[TASK] N on Si's site near the interface of pseudomorphic Si0.75Ge0.25 on Si(001), 7.2 Å into the Si from interface 1 (remark: one site in one model; one charge is only metastable; the same calculation in HSE06 missed its lab check): (+1/0) charge transition level above the VBM of Si0.75Ge0.25 = -0.09 eV
[TASK] N on Si's site near the interface of SiO2 on Si0.75Ge0.25(001) strained to Si, 8.1 Å from interface 1 on the Si0.75Ge0.25 side (remark: one site in one model; one charge is only metastable; the same calculation in HSE06 missed its lab check): (+1/0) charge transition level above the VBM of Si0.75Ge0.25 = -0.24 eV
[DFT-r2SCAN] regular Hf atom (as a self-trapping site) near the interface of HfO2/SiO2 on Si0.75Ge0.25(001) strained to Si, 0.7 Å into the amorphous SiO2 from interface 2, the first interface of SiO2 with HfO2, at a site bonded to 5 O (remark: one site in one model; one charge is only metastable; the same calculation in HSE06 missed its lab check): (0/-1) charge transition level above the VBM of Si0.75Ge0.25 = 1.12 eV